Calculated properties

CaO4Cl2, 2D sheet
functional: HISS
CBM depth below vacuum: 0.79 eV

ScLuY2O6 (P-6m2), (11-20) surface, 5.4-Å-thick slab
functional: r²SCAN+D3(BJ)-ATM
CBM depth below vacuum: 1.54 eV

CuBiS2 (Fdd2), (100) surface, 7.6 Å film
functional: r²SCAN+D4
CBM depth below vacuum: 3.26 eV

FeSeO4 (Pmn2_1), (100) surface, 11.9-Å-thick slab
functional: r2SCAN meta-GGA
remark: not the ground state
CBM depth below vacuum: 4.81 eV